Pb2Zn4SSe5 (space group P3m1) | hybrid DFT (HSE06) | calculated band gap Eg 1.0 eV
In2GaAlSe4 (space group I-4), at the lattice parameters of In2GaAlS4 | B1WC | calculated band gap Eg 1.7 eV
BiOF (space group R-3m), at 3 gigapascals | hybrid DFT (HSE06) | calculated band gap Eg 4.2 eV; vs measured: BiOF (P4/nmm) at ambient pressure: band gap = 3.6 eV (direct)
tetragonal MoB, uniaxial [001] strain of +3% | HSEsol | calculated band gap Eg 0.0 eV; vs measured: unstrained MoB (α, I41/amd): band gap = 0 eV (metallic, no gap)
CO2 (space group Pa-3), at 3 GPa | DD-RSH-CAM | calculated band gap Eg 12.4 eV
MnPt7 (space group I4/mmm), +2.25% [001] uniaxial strain, lateral dimensions fixed | DFT (PBEsol) | calculated band gap Eg 0.0 eV
InGaB2P4 (space group P1) | TM | calculated band gap Eg 0.4 eV
Hf3Nb3Ru4Ir2 (space group P4/mmm), at the lattice parameters of Hf3Zr3Ru4Ir2 | DFT (PBEsol) | calculated band gap Eg 0.0 eV
Zr6GeP2 (space group P-62m) | r²SCAN+SOC | calculated band gap Eg 0.0 eV
V6C3N (space group R3) | PBEsol+DMFT | calculated band gap Eg 0.0 eV
Hf4TiS5Se5 (space group P3m1) | r²SCANh | calculated band gap Eg 0.9 eV
PtZrSnSe6 (space group P312), at the lattice parameters of HfZrSnSe6 | vdW-DF-cx | calculated band gap Eg 0.4 eV
Ti3SbO2 (space group P-3m1), at 3 gigapascals | HISS | calculated band gap Eg 0.0 eV
Pd4Ag5 (space group Immm), (100) plane strained biaxially by +3%, remaining dimensions unchanged | DFT (PBEsol) | calculated band gap Eg 0.0 eV
MgBeCd4S6 (space group Cm), at the lattice parameters of MgBeHg4S6 | revTPSS | calculated band gap Eg 2.0 eV
Ti5Pb3 (space group P63/mcm), -1.2% uniaxial strain along [0001] | DFT (r2SCAN) | calculated band gap Eg 0.0 eV
GaInPAs (space group Pmm2) | PBEsol0 | calculated band gap Eg 1.7 eV
MgAlBr6 (space group Fm-3m) | hybrid DFT (HSE06) | calculated band gap Eg 0.0 eV
NaLaO2 (space group I41/amd) | hybrid DFT (HSE06) | calculated band gap Eg 4.6 eV
Mg2RuH6 (space group Fm-3m), +2% [111] uniaxial strain, lateral dimensions fixed | B1WC | calculated band gap Eg 4.4 eV
Zr2PtNiGe2 (space group R3m) | hybrid DFT (HSE06) | calculated band gap Eg 1.1 eV
Ge5Si4C (space group Imm2), at 5 gigapascals | DFT (PBEsol) | calculated band gap Eg 0.0 eV
FeCuGa2 (space group P4/mmm), +2.4% [001] uniaxial strain, lateral dimensions fixed | DFT-LDA (remark: doubtful: it relaxed to a cell whose proportions differ from the given one's by over 8%) | calculated band gap Eg 0.0 eV
Sc2SeTe2 (space group R-3m) | OFR2 | calculated band gap Eg 0.4 eV
hexagonal WC (space group P-6m2), -1.5% uniaxial strain along [11-20] | hybrid DFT (HSE06) | calculated band gap Eg 0.0 eV; vs measured: unstrained WC (P-6m2): band gap = 0 eV (a metal, no gap)
C5H10F6N2O4Se2 (space group P21/c) | rVV10 | calculated band gap Eg 3.7 eV
Au4NiGa (space group Cmmm) | HSE12 | calculated band gap Eg 0.0 eV
Sr2ZrTiO6 (space group P4/mmm) | DFT (r2SCAN) | calculated band gap Eg 2.3 eV
ZrPt2S6 (space group C2/m) | B3PW91 | calculated band gap Eg 2.1 eV
Na2UO4 (space group I4/mmm) | DFT (PBEsol) | calculated band gap Eg 2.0 eV
C8H6N2S6 (space group P21/c), at 1.5 GPa | HSE06+D3(BJ) | calculated band gap Eg 0.9 eV
BeCu2I4 (space group I-42m) | DD-PBE0 | calculated band gap Eg 3.8 eV